{"compound": "HfO2", "space_group": "Pca21", "system": "Ti on Hf's site, charge +1, spin 1/2, about C1 symmetry, nucleus: O with 3 Hf at 2.05 to 2.16 Å, 2.73 Å from the atom with the most spin", "method": "r²SCAN on HSE06 geometries", "remark": "a lower, rearranged state exists; the electron may be partly the host's own", "oxygen-17 quadrupole coupling constant (QCC) [MHz]": 0.81, "Voronoi spin population of the atom [electrons]": 0.049}
{"compound": "theta-Al₂O₃", "system": "F–H defect pair (F_{O}–Hᵢ), charge -1, spin 1/2, on the O site with 3 Al at a mean 1.83 Å, about C1 symmetry, nucleus: O with 4 Al at 1.80 to 1.97 Å, 1.8 Å from the atom with the most spin", "method": "r²SCAN on HSE06 geometries", "remark": "this charge is never the stable one", "oxygen-17 quadrupole coupling constant (QCC) [MHz]": 0.37, "Voronoi spin population of the atom [electrons]": 0.054}